First-principles data

Compound  Symmetry  System  Method  Remark  Result
ruthenium metal  P6_3/mmc  defect pair of copper and off-center fluorine, each replacing one ruthenium atom,, 96 atoms in the defect-free supercell  RPBE on rescaled r2SCAN geometries  the same calculation in r2SCAN missed its lab check on indium's pairs in Cu and Ag; may include binding to the vacancy beside F  binding energy (of the most stable configuration found, positive if they attract) 0.495 eV
molybdenum (Mo)  Im3̄m  B-N interstitial pair, 108-site cell, d(B–N) = 3.66 Å, 1 host neighbor in common, CN(B–Mo) = 6, CN(N–Mo) = 6  PBEsol on rescaled r2SCAN geometries  not checked against measurements; the interaction reaches far, so further shells and periodic images may matter  binding energy (positive if they attract) 0.418 eV
nickel monosilicide (NiSi)  Pnma  Al_Si–C_Ni pair with C off-center, MnP prototype, 96 atoms in the defect-free supercell  PBEsol on rescaled r2SCAN geometries  not checked against measurements; may include binding to the vacancy beside C; the interaction reaches far, so further shells and periodic images may matter  binding energy (of the most stable configuration found, positive if they attract) 0.259 eV
copper (Cu)  Fm3̄m  Rh_Cu–F_Cu defect pair, 108 sites, pair separation 4.02 Å, site-to-site distance 3.57 Å, zero shared host neighbours  PBEsol on rescaled r2SCAN geometries  the same calculation in r2SCAN missed its lab check on indium's pairs in Cu and Ag  binding energy (positive if they attract) 0.005 eV